At the RPBE//rev-vdW-DF2 level, SiH3F* → SiH3* + F* on Mo(110) (remark: not checked against measurements) shows a reaction energy (each species adsorbed separately) of 0.31 eV.
At the r²SCAN+rVV10 level, the reaction [C4H9S]* + Hf(NMe2)4 → NMe2* + [C4H9S]Hf(NMe2)3 (Hf(NMe2)4 = tetrakis(dimethylamido)hafnium) at a full inhibitor layer of butanethiol (bound by BuSH → C4H9S* + H*; 0.7 per nm²) on dehydrated amorphous SiO2 with 1.4 free OH groups per nm² and strained, exposed Si atoms (1.45 nm² supercell) (remark: not checked against measurements; one patch of a glass that a learned potential made; the separated products may be too high; the slab has a lower form) shows a reaction energy (from the separated reactants to the separated products) of -0.27 eV.